* diffusive transport of fluorine along the Cu(111)/TiN(111) coincidence interface (TiN terminated by N), matched at 4:3 surface cells, rotated by 30°, TiN strained by -2.4% and -2.4%: RPBE (remark: the same calculation in r2SCAN missed its lab check; an idealized interface) energy of the substitutional F above the most stable state of F there 0.09 eV, energy of the pair of substitutional F and a vacancy on Cu sites above the most stable state of F there 0.00 eV